Crystal  System  Method  Remark  Result
SiO2/Si(110) interface  Si dangling bond (backed by three Si, a centre of the Pb family) near the interface, 0.9 Å into the Si from interface 1, total charge 0, reaction: Si• + HF → Si-F + H  HISS  one path at one site in one model; the released atom ends up bonded, not free; not checked against measurements  energy of the initial state relative to the neutral dangling bond alone and HF in the gas 0.11 eV; energy of the transition state relative to the neutral dangling bond alone and HF in the gas 1.31 eV; energy of the final state relative to the neutral dangling bond alone and HF in the gas 0.02 eV; reaction energy from separated reactants to separated products 0.23 eV
silicon dangling bond back-bonded to one silicon and two germanium atoms near the interface of HfO2/SiO2 on Si0.75Ge0.25(001) biaxially strained to match silicon  0.6 Å into the Si0.75Ge0.25 from interface 4, the lower (001) face of Si0.75Ge0.25 against SiO2, total charge 0, reaction: Si• + HF → Si-F + H  LC-ωPBE  one path at one site in one model; the released atom ends up bonded, not free; not checked against measurements  energy of the initial state relative to the neutral dangling bond alone and HF in the gas -0.07 eV; energy of the final state relative to the neutral dangling bond alone and HF in the gas 0.03 eV; reaction energy from separated reactants to separated products 0.40 eV
dangling bond on a silicon atom with two Si and one O nearest neighbors, in the vicinity of the interface of the Si(001)/SiO2/HfO2 stack  0.6 Å into the Si from interface 1, the upper (001) face of Si against SiO2, total charge 0, reaction: Si• + HF → Si-F + H  RPBE  one path at one site in one model; the released atom ends up bonded, not free; not checked against measurements  energy of the initial state relative to the neutral dangling bond alone and HF in the gas -0.61 eV; energy of the transition state relative to the neutral dangling bond alone and HF in the gas 1.11 eV; energy of the final state relative to the neutral dangling bond alone and HF in the gas -0.32 eV; reaction energy from separated reactants to separated products 0.29 eV
Si dangling bond backed by two C and one N near the nitrided SiO2/4H-SiC(11-20) interface  0.6 Å into the 4H-SiC from interface 1, total charge 0, reaction: Si• + HF → Si-F + H  RPBE  one path at one site in one model; not checked against measurements  energy of the initial state relative to the neutral dangling bond alone and HF in the gas 0.46 eV; energy of the transition state relative to the neutral dangling bond alone and HF in the gas 1.13 eV; reaction energy from separated reactants to separated products -0.32 eV
Ge dangling bond with three Ge back-bonds in the near-interface region of Ge(001) covered by GeO2  1.5 Å into the Ge from interface 2, total charge 0, reaction: Ge• + HF → Ge-F + H  HSE06  one path at one site in one model; the released atom ends up bonded, not free; the reactants have a lower arrangement; not checked against measurements  energy of the initial state relative to the neutral dangling bond alone and HF in the gas 0.11 eV